First-principles data

| compound | symmetry | system | functional | remark | result |
|---|---|---|---|---|---|
| Ag2N2C2SO | Pm | - | HSE12 | - | calculated band gap 3.58 eV |
| NbMoSeTe3 | P3m1 | vanadium incorporated on the Nb sublattice, 1 in 4 | r2SCAN+rVV10 | doubtful | density of states within about 0.4 eV of the Fermi level 0.290 states/eV per atom; net spin moment of the cell 3.448 μB; largest spin moment on one atom 1.646 μB |
| ZrSe2I2 | C2/m | - | rVV10 | - | hole mass (harmonic mean over directions) 1.182 m_e; shear modulus (Hill average) 10.57 GPa; Young's modulus (Hill average) 27.09 GPa; Poisson's ratio (Hill average) 0.281 |
| CsNiC2N2Br | I4/mmm | - | HSE06 | - | largest spin moment on one atom 1.565 μB |
| Y2ZnAl | Amm2 | neutral Zn-on-Al antisite, 24-atom cell, from the pure elements | r2SCAN+D3(BJ) | - | formation energy 0.25 eV |
| SrAuCuGe2 | I-4m2 | Sn substituting for Ge, 1 in 10 | GGA-PBEsol | - | substitution energy 0.06 eV |
| PdN2O6 | - | neutral N vacancy (V_N) in a sheet, 36-atom cell | r²SCAN | doubtful | electron affinity 6.01 eV |
| Ag2CdSnS2Se2 | P1 | - | PET-MAD-S 1.6 (machine-learned potential) | - | volume 26.2 Å³ per atom |
| Ta3Ru4Al(110) slab | P4/mmm | 6.5 Å film | GGA-PBEsol | - | work function 4.72 eV |
| Hf3TiS2Se6 | C2 | sheet, 2 layers | r2SCAN+D3(BJ) | - | cleavage energy 0.39 J/m² |
| La2IrNi4Sb3 | P-4m2 | neutral La vacancy (V_La), 30-atom cell, from the pure elements | r²SCAN | - | formation energy 4.30 eV |
| Sr8Ca(100) slab | I4/mmm | 12.4 Å film | r²SCAN | - | calculated band gap 0.00 eV |
| CuAl4 | I4/mmm | Ga incorporated on the Al sublattice (Ga_Al) (next to 12 Al), 1 in 20 | r²SCAN | - | density of states within about 0.4 eV of the Fermi level 0.295 states/eV per atom |
| WMoS3Se | Pmc21 | nanosheet, 1 layer | optB88-vdW | doubtful | electron affinity 4.30 eV |
| LaGa4Al(110) slab | Cmcm | 8.6 Å film | LDA | - | work function 3.50 eV |
| Fe3Pt(0001) slab | R-3m | 4.3 Å film | GGA-PBEsol | - | mean distance to the nearest neighbour 2.354 Å; distance between the film's outermost nuclei 3.444 Å; shortest distance between two atoms 2.264 Å |
| Ga4AlP2Sb3 | Cm | - | PBE0 | - | calculated widest gap near the Fermi level 0.823 eV; calculated gap between filled and empty levels 0.823 eV |
| ScRhSi3 | Cmmm | - | TM | - | density of states within about 0.4 eV of the Fermi level 0.448 states/eV per atom |
| Zr5Ga2Sb | Fmmm | neutral Zr antisite on the Ga site (Zr_Ga), 32-atom cell | r²SCAN | - | density of states within about 0.4 eV of the Fermi level 0.893 states/eV per atom |
| Rb2N3I | P4/mbm | Ge incorporated on the N sublattice (Ge_N) (5-fold site), 1 in 12 | GGA-PBEsol | - | substitution energy 2.61 eV |
| Mn2Ag2AsS6 | C2/m | (110) surface, 10.1 Å film | LDA | not the ground state; doubtful: it includes the strain energy of another functional's geometry | surface energy 0.52 J/m² |
| AuAl7 | Fm-3m | neutral Al vacancy (V_Al) (next to 10 Al and 2 Au), 64-atom cell, Au-rich | r2SCAN-L | doubtful: it includes the strain energy of another functional's geometry | formation energy 0.30 eV |
| La3SbO3 | C2/m | Ge substituting for Sb, 16.7% Ge | r²SCAN | doubtful | net spin moment of the cell 0.333 μB; largest spin moment on one atom 0.078 μB |
| PtAu3(100) slab | I4/mmm | 8.2 Å film | LDA | - | work function 5.65 eV |
| Fe2Rh6B(111) slab | Fm-3m | 13.4 Å film | r²SCAN | - | density of states within about 0.2 eV of the Fermi level 0.724 states/eV per atom; spin polarisation near the Fermi level 6.15 %; largest spin moment on one atom 3.566 μB |
| Ge6SSeTe4 | P3m1 | Sn incorporated on the Ge sublattice (Sn_Ge) (site 3 of 6), 4.17% Sn | r2SCAN+rVV10 | - | lattice constant a 4.079 Å; lattice constant c 21.34 Å; mean distance from the doped site to its 3 nearest neighbours 2.947 Å; change in volume per atom 1.277 % |
| Na2TlNbO4(100) slab | I-42m | 14.7 Å film | GGA-PBEsol | - | electron affinity 3.48 eV |
| MgHf2O5 | Cmcm | - | GGA-PBEsol | - | calculated band gap 4.84 eV |
| AuCu2InSn4 | P-3m1 | Ni substituting for Cu, 1 in 8 | r²SCAN | - | substitution energy -0.52 eV |
| CaNi4Sn2 | I4/mcm | - | r²SCAN | - | volume 16.3 Å³ per atom |
| ZrTi5BSb2 | Amm2 | - | GGA-PBEsol | - | volume 16.9 Å³ per atom |
| WSi2C3(100) slab | Imm2 | 6.1 Å film | EV93 | - | work function 4.20 eV |